r2SCAN+rVV10 run on Cs4RbBr5 (Immm) finished: mean Bader charge (Cs) = 0.83 e, mean Bader charge (Rb) = 0.85 e, mean Bader charge (Br) = -0.84 e
DFT-r2SCAN run on BaPtSnSi2 (No. 107) finished: mean Bader charge (Ba) = 1.25 e, mean Bader charge (Pt) = -1.47 e, mean Bader charge (Sn) = -0.09 e, mean Bader charge (Si) = 0.15 e